Crystal & Symmetry & System & Method & Remark & Result \\
\hline
copper aluminum telluride (CuAlTe₂) & R-3m, No. 166 & - & DFT-PBE & - & lowest optical phonon at the zone centre (negative if imaginary) 50.34 cm⁻¹ \\
Y3GaP4 & Pm-3m & - & PET-MAD-S 1.6 (machine-learned potential) & - & lowest optical phonon at the zone centre (negative if imaginary) -116.7 cm⁻¹ \\
potassium mercury oxide (K₂HgO₂) & I4/mmm, No. 139 & +1% uniaxial strain along [110], other dimensions held & DFT-PBEsol & - & lowest optical phonon at the zone centre (negative if imaginary) 80.22 cm⁻¹; mean electronic relative permittivity 3.147; long-wavelength refractive index (mean over directions) 1.774 \\
yavapaiite-type BaSnP₂O₈ & - & - & DFT-PBE & - & lowest optical phonon at the zone centre (negative if imaginary) 37.50 cm⁻¹; mean electronic relative permittivity 2.929; long-wavelength refractive index (mean over directions) 1.712 \\
beryllium lanthanum phosphide (Be₃La₂P₄) & P-6m2, No. 187 & -0.75% biaxial strain in the (0001) plane & PBE+D3 & doubtful & lowest optical phonon at the zone centre (negative if imaginary) -39.35 cm⁻¹ \\
intermetallic RhCo & P-6m2, No. 187 & +3% biaxial strain in the (0001) plane, other dimensions held & DFT-PBEsol & - & lowest optical phonon at the zone centre (negative if imaginary) 151.0 cm⁻¹ \\
Bi2O2Se & I4/mmm & +4.5% uniaxial strain along [001], other dimensions held & MACE-MPA-0+D3(BJ) (machine-learned potential) & - & lowest optical phonon at the zone centre (negative if imaginary) 31.17 cm⁻¹ \\
cadmium aluminum hafnium oxide (CdAl₂HfO₆) & P-3m1, No. 164 & +3% biaxial strain in the (0001) plane & DFT-PBE & - & lowest optical phonon at the zone centre (negative if imaginary) 74.03 cm⁻¹; mean electronic relative permittivity 4.279 \\
tetragonal PbTiO₃ & - & +0.75% biaxial strain in the (100) plane & WC & - & lowest optical phonon at the zone centre (negative if imaginary) 71.63 cm⁻¹ \\
L10 CoNi & P4/mmm & at 5 GPa & DFT-PBEsol & - & lowest optical phonon at the zone centre (negative if imaginary) 212.3 cm⁻¹ \\
rhombohedral perovskite CsGeCl₃ & - & +1.5% biaxial strain in the (0001) plane & DFT-PBE & - & lowest optical phonon at the zone centre (negative if imaginary) 26.62 cm⁻¹ \\
tin zirconium titanium oxide (Sn₂ZrTiO₆) & P4/mmm, No. 123 & on the lattice of Pb2ZrTiO6 & SevenNet-l3i5 (machine-learned potential) & - & lowest optical phonon at the zone centre (negative if imaginary) -265.3 cm⁻¹ \\
lithium lutetium aluminum selenide (LiLu₄AlSe₈) & F-43m, No. 216 & - & PET-MAD-S 1.6 (machine-learned potential) & - & lowest optical phonon at the zone centre (negative if imaginary) 52.00 cm⁻¹ \\
intermetallic AuCu₃In₂ & P-6m2, No. 187 & - & MACE-MPA-0 (machine-learned potential) & - & lowest optical phonon at the zone centre (negative if imaginary) -43.63 cm⁻¹ \\
3R-MoS₂ & - & +1.2% uniaxial strain along [11-20] & PET-OMat-S+D3(BJ) (machine-learned potential) & - & lowest optical phonon at the zone centre (negative if imaginary) 281.9 cm⁻¹ \\
iron iridium niobium oxide (FeIr₂NbO₈) & Imm2, No. 44 & - & MACE-MPA-0 (machine-learned potential) & - & lowest optical phonon at the zone centre (negative if imaginary) 64.24 cm⁻¹ \\
intermetallic LiPdGa₂ & Fm-3m, No. 225 & +2.4% biaxial strain in the (001) plane & PET-MAD-S 1.6 (machine-learned potential) & - & lowest optical phonon at the zone centre (negative if imaginary) 134.0 cm⁻¹ \\
Mg2InPO2 & I4/mmm & - & SevenNet-l3i5 (machine-learned potential) & - & lowest optical phonon at the zone centre (negative if imaginary) -92.89 cm⁻¹ \\
TiSi & Cmmm & - & DFT-PBE & - & lowest optical phonon at the zone centre (negative if imaginary) 123.3 cm⁻¹ \\
intermetallic YCd₃ & Fm-3m, No. 225 & at 4 GPa & PET-OMat-S (machine-learned potential) & - & lowest optical phonon at the zone centre (negative if imaginary) 107.7 cm⁻¹ \\
lithium niobium oxide (LiNbO₃) & P2₁/c, No. 14 & - & PET-MAD-S 1.6 (machine-learned potential) & - & lowest optical phonon at the zone centre (negative if imaginary) 65.15 cm⁻¹ \\
chromium chloride (CrCl₃) & - & isolated sheet, +1% biaxial strain in its plane & MACE-MPA-0 (machine-learned potential) & - & lowest optical phonon at the zone centre (negative if imaginary) 97.92 cm⁻¹ \\
In₂TeSe & R3m, No. 160 & - & PET-OMAD-S+D3(BJ) (machine-learned potential) & - & lowest optical phonon at the zone centre (negative if imaginary) 29.22 cm⁻¹ \\
intermetallic AlCu & P-6m2, No. 187 & +1% uniaxial strain along [1-100] & DFT-PBE & - & lowest optical phonon at the zone centre (negative if imaginary) 169.9 cm⁻¹ \\